{"compound": "HfZr5N3", "space_group": "No. 65", "system": "neutral zirconium vacancy (V_Zr) (site 2 of 4), vs. pure elements, 36 atoms/cell", "method": "r²SCAN", "defect formation enthalpy ΔHf [eV]": 4.10}
{"compound": "VPd", "system": "(001)-oriented slab, roughly 12 Å in thickness, outermost Pd sites occupied by Co", "method": "HSE03", "calculated band-gap energy [eV]": 0.00}
{"compound": "BaAuO2", "space_group": "No. 194", "system": "(11-20) face, 4.2 Å slab", "method": "r²SCAN", "mean distance to the closest neighbouring atom [Å]": 2.054, "geometric slab thickness excluding atomic radii [Å]": 2.031, "shortest interatomic contact [Å]": 1.901}
{"compound": "Ti3Co5", "space_group": "No. 65", "system": "substitutional hafnium impurity at the titanium site (Hf_Ti) (8-fold site), 1 out of 12", "method": "GGA-PBEsol", "ΔE_sub [eV]": 0.57}
{"compound": "MnCu4Sn", "space_group": "No. 8", "system": "neutral tin vacancy (V_Sn), 36-atom simulation cell", "method": "HSE", "total spin magnetic moment of the cell [Bohr magnetons]": 0.601, "largest local magnetic moment (spin contribution) [Bohr magnetons]": 4.520}
{"compound": "MgCuPI", "space_group": "Pmm2", "method": "PET-OMAD-S (machine-learned potential)", "shear modulus (VRH average) [GPa]": 11.86, "VRH-averaged elastic modulus E [GPa]": 32.66, "ν_VRH": 0.377}
{"compound": "Ni3Ag3Sn2", "space_group": "No. 166", "system": "(11-20) face, 10.9 Å slab", "method": "HSE", "calculated band-gap energy [eV]": 0.00}
{"compound": "Cu4Tl3InTe8", "space_group": "No. 5", "method": "SevenNet-l3i5 (machine-learned potential)", "shear modulus (VRH average) [GPa]": 12.81, "VRH-averaged elastic modulus E [GPa]": 35.01, "frequency of the highest optical mode at Γ in the computed cell [cm-1]": 165.0, "alloy formation enthalpy from the I-42d parent compounds CuInTe2 and CuTlTe2 [meV/atom]": -1.804, "ν_VRH": 0.367, "polycrystalline P-wave velocity [km s⁻¹]": 3.061}
{"compound": "PdAuAgIn", "space_group": "P42/mmc", "method": "BEEF-vdW", "density of electronic states g(E) within roughly 0.4 eV on either side of the Fermi level [states/eV per atom]": 0.361}
{"compound": "UReB4", "space_group": "Cmmm", "system": "(010) surface, 9.3 Å film", "method": "HSE", "remark": "doubtful: it includes the strain energy of another functional's geometry", "γ_surf [J/m²]": 2.94}
{"compound": "Ti2Si3", "space_group": "Fmmm", "system": "neutral H interstitial, 30-atom cell", "method": "r²SCAN", "greatest distance moved by any host atom [Å]": 0.101}
{"compound": "LaRhPF", "space_group": "No. 129", "system": "(100) face, 7.8 Å slab", "method": "rMS-RPBEl", "remark": "doubtful: it includes the strain energy of another functional's geometry", "γ_surf [J/m²]": 0.91}
{"compound": "VMo2", "space_group": "No. 139", "system": "(001) face, 9.2 Å slab", "method": "rev-vdW-DF2", "work function Φ [eV]": 4.33}
{"compound": "Sc4InGa3N8", "space_group": "No. 156", "system": "neutral gallium vacancy (V_Ga) (site 2 of 3), 48-atom simulation cell", "method": "GGA-PBEsol", "remark": "doubtful: the cell isn't fully relaxed", "calculated maximum gap around the Fermi energy [eV]": 1.153, "calculated gap between the highest occupied and lowest unoccupied levels [eV]": 0.000}
{"compound": "PdCu2Sn2", "space_group": "No. 187", "system": "(11-20) face, 6.6 Å slab", "method": "HSE", "work function Φ [eV]": 4.61}
{"compound": "Ru2Co3Al5", "space_group": "P4/mmm", "method": "r²SCAN", "lattice parameter a [Å]": 2.896, "c-axis lattice parameter [Å]": 14.47, "density [g/cm3]": 7.030, "mean distance to the closest neighbouring atom [Å]": 2.495, "shortest interatomic contact [Å]": 2.470}
{"compound": "Sn2Nb2O7", "space_group": "C2/m", "system": "Ga substituting for Sn, 25% Ga", "method": "GGA-PBEsol", "total spin magnetic moment of the cell [Bohr magnetons]": 1}
{"compound": "RbCrSe2", "space_group": "R-3m", "system": "(11-20) surface, 3.8 Å film", "method": "PBEsol+DMFT", "maximum PM-phase persistent d-shell moment [Bohr magnetons]": 3.170, "largest equal-time local magnetic moment of any d shell [Bohr magnetons]": 3.426}
{"compound": "LaPd2Ga", "space_group": "No. 194", "system": "(11-20) face, 11.0 Å slab", "method": "r2SCAN+SOC", "work function Φ [eV]": 3.52}
{"compound": "VCo3Ga2", "space_group": "No. 123", "system": "(110) face, 5.7 Å slab", "method": "r²SCAN", "remark": "doubtful", "magnetic moment [μB/atom]": 0.24}
{"compound": "AuBi2Sb", "space_group": "No. 166", "system": "neutral antimony vacancy (V_Sb), 28-atom simulation cell", "method": "HSE12", "density of electronic states g(E) within roughly 0.4 eV on either side of the Fermi level [states/eV per atom]": 0.392}
{"compound": "La5Ir2O12", "space_group": "No. 12", "method": "r²SCAN", "remark": "doubtful: a missing or small moment may come from starting with too little spin, or none", "density of electronic states g(E) within roughly 0.4 eV on either side of the Fermi level [states/eV per atom]": 0.320}
{"compound": "Sc8S4AsSe7", "space_group": "No. 5", "system": "far configuration", "method": "GGA-PBEsol", "remark": "doubtful: the cell, or its vacuum, may be too small for this result", "pair interaction energy (negative = attractive) [eV]": -0.108}
{"compound": "La2FeIr4Ge3", "space_group": "No. 115", "system": "neutral argon interstitial (Ar_i), vs. pure elements, 30 atoms/cell", "method": "PET-OMat-S (machine-learned potential)", "remark": "not the ground state", "defect formation enthalpy ΔHf [eV]": 6.07}